monoclinic HfTi$_{2}$PtS$_{8}$ (C2/m, no. 12)
functional: SevenNet-0 (machine-learned potential)
B$_{0}$: 37 GPa

CsRb2InBr2Cl2 (P2/m)
functional: PET-OMat-S (machine-learned potential)
B$_{0}$: 13 GPa

hcp Ir (P6$_{3}$/mmc, no. 194)
functional: r²SCAN
B$_{0}$: 376 GPa
observed: Ir (fcc, Fm-3m): bulk modulus = 373 GPa (298 K, from elastic constants)

cubic RuRhP (F$\bar{4}$3m, no. 216)
functional: SevenNet-l3i5 (machine-learned potential)
B$_{0}$: 254 GPa

Hg2SnSiSb4 (#82)
functional: LDA
B$_{0}$: 51 GPa

cubic Ba$_{2}$AlBiO$_{6}$ (Fm$\bar{3}$m, no. 225)
functional: r²SCAN
B$_{0}$: 147 GPa

tetragonal CaGaAlTe$_{4}$ (P4/nbm, no. 125)
functional: PBEsol
B$_{0}$: 31 GPa

orthorhombic Co$_{4}$ZrTaSi$_{4}$ (Cmmm, no. 65)
functional: PBEsol
B$_{0}$: 216 GPa

orthorhombic Cs$_{2}$CaTe$_{2}$ (Ibam, no. 72)
functional: PBEsol
B$_{0}$: 14 GPa

SrCuAg (P-6m2)
functional: optB88-vdW
B$_{0}$: 44 GPa

rhombohedral Mo$_{2}$Si$_{3}$C$_{5}$ (R3m, no. 160)
functional: PET-OMAD-S (machine-learned potential)
B$_{0}$: 219 GPa

tetragonal HfInN$_{2}$ (P4/mmm, no. 123)
functional: PBEsol
B$_{0}$: 206 GPa